First-principles data

Task: estimate the DFT-r2SCAN result for CuInSiTe₄ (I4̄).
Answer: lowest optical phonon at the zone centre (negative if imaginary) 53.36 cm⁻¹, mean electronic relative permittivity 9.616 and long-wavelength refractive index (mean over directions) 3.101

Q: What does DFT-r2SCAN give for Ge₂Si (I4̄m2)?
A: The volume is 21.8 Å³/atom.

Task: estimate the AM05 result for SrCaNI (P3̄m1).
Answer: electron effective mass 0.68 m_e

Task: estimate the DFT-PBEsol result for Mn₂FePb intermetallic (P4/mmm).
Answer: lowest optical phonon at the zone centre (negative if imaginary) 116.8 cm⁻¹

Task: estimate the PET-OMat-S (machine-learned potential) result for Zr₈FeNiCo₂ intermetallic (P422).
Answer: volume 18.6 Å³/atom

Task: estimate the SCAN+rVV10 result for Cs₄CuAu₂Ag intermetallic (Pmm2).
Answer: density of states within about 0.4 eV of the Fermi level 0.229 states/eV per atom

Task: estimate the PET-MAD-S 1.6+D3(BJ) (machine-learned potential) result for Li2CaMgBr4Cl2 (P1).
Answer: formation energy -2.16 eV/atom

Q: What does rSCAN give for BaSrAsI (R3m) (+1.6% biaxial strain in the (11-20) plane, other dimensions held)?
A: The computed smallest direct gap is 1.743 eV.